r²SCAN+rVV10 predicts that InSb3S6 in Cmc2_1, orthorhombic has a per-atom electron population of the occupied In(5s) states of 1.0, an indium 5s band centre (filled states only, valence band top at zero) of -6.59 eV, a per-atom electron population of the occupied In(5p) states of 1.5, a per-atom electron population of the occupied Sb(5s) states of 1.9, an antimony 5s band centre (filled states only, valence band top at zero) of -7.88 eV and a per-atom electron population of the occupied Sb(5p) states of 2.3.
r²SCAN gives InY3N2 in P6_3/mmc, hexagonal a shear elastic modulus of 70.1 GPa, a Young's modulus of 173 GPa, a Poisson's ratio ν of 0.23, a D_calc of 5.98 g/cm^3, an incompressibility K of 107 GPa and a universal elastic anisotropy index of 0.03.
r²SCAN shifted to the HSE06 gap predicts that plutonium dioxide in Fm-3m, cubic has a photon energy at which the direct absorption coefficient reaches 10 μm⁻¹ of 3.41 eV, a direct optical absorption coefficient α at λ = 589 nm of 0.00 per μm and an ideal PCE at 0.5 μm absorber thickness (direct transitions only) of 1.9 %.
HSE06 gives TaMnS4 in C2/m, monoclinic a calculated energy band gap of 0.0 eV.
r²SCAN predicts that Ti2La3O4N3 in Immm, orthorhombic has an average Bader volume per La atom of 18.3 Å3, an average Bader volume per Ti atom of 6.9 Å3, an average Bader volume per O atom of 13.0 Å3 and an average Bader volume per N atom of 12.9 Å3.
r²SCAN gives Zn6Rh2Mg in C2/m, monoclinic a mean atomic volume of 14 Å³ per atom.
r²SCAN+U shifted to the HSE06 gap predicts that W2GdFrO8 in C2/c, monoclinic has a principal index of refraction at λ = 589 nm with vibration direction 64° from c of 2.12, an index of refraction at 24° to the a-axis for a wavelength of 589 nm of 2.18 and a refractive index n along [010] at λ = 589 nm of 2.18.
r²SCAN shifted to the HSE06 gap gives TlCsTeF6 in P3, trigonal a long-wavelength limit of the optical refractive index n_∞ of 1.70, an electronic dielectric constant of 2.88, an optical constant n at 589 nm of 1.73, an optical birefringence (λ → ∞) of 0.066, a 589 nm birefringence of 0.073 and an Abbe coefficient of 36.
r²SCAN gives Mo2V9 in C2/m, monoclinic a mean atomic volume of 14 Å³ per atom.
r²SCAN+rVV10 predicts that C18H6Mg3O12 in R-3, rhombohedral has an elastic stiffness constant C11 of 194 GPa, an elastic stiffness constant C12 of 65.3 GPa, an elastic stiffness constant C13 of 52.5 GPa, an elastic stiffness constant C33 of 65.4 GPa, an elastic stiffness constant C44 of 8.0 GPa and an elastic stiffness constant C14 of 4.2 GPa.
r²SCAN+rVV10 gives CH8N10 in P-1, triclinic a per-atom electron population of the occupied C(2p) states of 1.7, a carbon 2p band centre (filled states only, valence band top at zero) of -5.93 eV, a per-atom electron population of the occupied H(1s) states of 0.5, a hydrogen 1s band centre (filled states only, valence band top at zero) of -6.89 eV, a per-atom electron population of the occupied N(2p) states of 3.5 and a nitrogen 2p band centre (filled states only, valence band top at zero) of -4.22 eV.
r²SCAN gives AlPt3Rh in Cmcm, orthorhombic a D(E_F) with spin-orbit interaction of 0.75 per eV per atom and a binding energy per atom relative to free atoms (SOC included) of 5.37 eV per atom.
r²SCAN predicts that CrWTa2 in P4/mmm, tetragonal has a plasma energy ħω_p of 6.02 eV, a v_F,rms of 5.37 ×10⁵ m/s, a figure of merit ρ_0λ of 7.85 ×10⁻¹⁶ Ω m², a ħω_p,min of 4.58 eV, a max. plasma freq. of 6.62 eV and a ρλ product along the best axis of 6.40 ×10⁻¹⁶ Ω m².
r²SCAN gives Pt5Ta4Ge5 in I-4, tetragonal an energy above the ground-state hull of 0.0 meV atom⁻¹, an atomization energy per atom of 6.22 eV per atom, a D_calc of 12.68 g/cm^3 and a formation energy per atom including spin-orbit coupling of -0.535 eV per atom.
r²SCAN predicts that GaAg3 in P-6m2, hexagonal has a reflectance at 450 nm of 72 %, a reflectance at 550 nm of 86 %, a reflectance at 633 nm of 88 % and a reflectance at 650 nm of 88 %.
r²SCAN+rVV10 gives NiLa2Te in R-3m, rhombohedral a per-atom electron population of the occupied La(5d) states of 2.1, a barycentre of the filled part of the La 5d band referenced to the Fermi energy of -2.15 eV, a per-atom electron population of the occupied La(4f) states of 0.2, a barycentre of the filled part of the La 4f band referenced to the Fermi energy of -1.68 eV, a per-atom electron population of the occupied Ni(3d) states of 8.9 and a barycentre of the filled part of the Ni 3d band referenced to the Fermi energy of -1.95 eV.
r²SCAN+rVV10 shifted to the HSE06 gap gives KLa2AgS4 in Cmcm a long-wavelength limit of the optical refractive index n_∞ of 2.33, an electronic dielectric constant of 5.43, an optical constant n at 589 nm of 2.47, an optical birefringence (λ → ∞) of 0.076, a 589 nm birefringence of 0.092 and a photon energy at which the direct absorption coefficient reaches 1 μm⁻¹ of 2.71 eV.
r²SCAN+rVV10 gives Ca4Te3 in R-3m, rhombohedral a per-atom electron population of the occupied Te(5s) states of 1.8, a barycentre of the filled part of the Te 5s band referenced to the Fermi energy of -12.00 eV, a per-atom electron population of the occupied Te(5p) states of 5.4 and a barycentre of the filled part of the Te 5p band referenced to the Fermi energy of -3.58 eV.
r²SCAN gives Cr2MoSi in Ama2, orthorhombic an average Bader volume per Mo atom of 14.7 Å3, an average Bader volume per Cr atom of 10.7 Å3 and an average Bader volume per Si atom of 14.7 Å3.
r²SCAN+rVV10 predicts that lanthanum diselenide in P4/nmm, tetragonal has a plasma energy ħω_p of 4.99 eV, a v_F,rms of 12.6 ×10⁵ m/s, a figure of merit ρ_0λ of 25.0 ×10⁻¹⁶ Ω m², a ħω_p,min of 0.17 eV, a max. plasma freq. of 6.10 eV and a ρλ product along the best axis of 16.7 ×10⁻¹⁶ Ω m².
r²SCAN gives MgCuBiS3 in P2_1/m, monoclinic an electron density-of-states effective mass of 1.2 m₀, an effective density of states in the conduction band at 300 K of 3.3e+19 per cm³, a CB1–CB2 separation of 0.00 eV, an effective mass (holes) of 1.3 m₀, a m*_DOS,h of 3.3 m₀ and an effective density of states in the valence band at 300 K of 1.5e+20 per cm³.
r²SCAN gives Cu5Ni6Si in Cmmm, orthorhombic an EFG V_zz (Si) of -0.47 ×10²¹ V/m² and an EFG asymmetry (Si) of 0.76.
r²SCAN gives Bi2HoO4Br in P4/mmm, tetragonal an electron density-of-states effective mass of 0.28 m₀, an effective density of states in the conduction band at 300 K of 3.7e+18 per cm³, a CB1–CB2 separation of 2.05 eV, an effective mass (holes) of 0.98 m₀, a m*_DOS,h of 1.9 m₀ and an effective density of states in the valence band at 300 K of 6.5e+19 per cm³.
r²SCAN gives SnLiF5 in C2/c, monoclinic an energy above the ground-state hull of 8 meV atom⁻¹, an atomization energy per atom of 4.17 eV per atom, a D_calc of 3.68 g/cm^3 and a formation energy per atom including spin-orbit coupling of -2.848 eV per atom.